| Formula | Space group | Theory | Result |
|---|---|---|---|
| Mn<sub>2</sub>Fe<sub>4</sub>SiGe | P4/mmm | DFT-PBEsol | C<sub>13</sub> 239.8 GPa; C<sub>33</sub> 283.9 GPa; C<sub>44</sub> 178.8 GPa; largest local magnetic moment (spin contribution) 2.603 Bohr magnetons; Poisson's ratio (Voigt–Reuss–Hill average) 0.365; polycrystalline longitudinal sound velocity 6.510 km s⁻¹ |
| Ga<sub>2</sub>AlP<sub>3</sub> | C222 | DFT-PBEsol | atomic volume 20 Å³ per atom |